## AuTi₃N (Pm-3m), biaxial ε∥ = +2%, (001) plane
LDA results
magnetic moment per atom: 0.00 μB per atom

## Pd5Ag3 (Cmmm), -0.8% uniaxial strain along [010]
rMS-RPBEl results
volume per atom: 15.6 A^3/atom

## Zn₂MgS₃ (P3m1), same cell size and shape as MgCd₂S₃
PBEsol results
calculated band gap: 1.64 eV

## SnGe₄Se₂Te₃ (Cm)
PET-MAD-S 1.6 (machine-learned potential) results
lowest zone-centre optic mode frequency (negative when imaginary): 41.49 cm-1

## Ni₄MnSc (F-43m)
PBEsol results
bulk modulus B: 171 GPa

## RhLiRbCsBr₆ (P3m1), biaxial ε∥ = +1.5%, (11-20) plane
AM05 results
volume per atom: 32.5 A^3/atom

## ZnPt₂Ag (I-4m2)
HSE06 results
calculated band gap: 0.00 eV

## anticotunnite dilithium oxide
HSE06 results
calculated minimum direct energy gap: 7.509 eV